Computed values

Task: estimate the vdW-DF result for MnPTe3 in C2/m, #12 (-2% (001) biaxial strain).
Answer: net magnetization 0.00 Bohr magnetons per atom

Task: estimate the DFT-PBEsol result for MnFeCr4S8 (manganese iron chromium sulfide) in F-43m, #216 (remark: not the ground state).
Answer: cell parameter a 9.876 Å, volumetric mass density 3.966 g/cc and mean nearest-neighbour distance 2.318 Å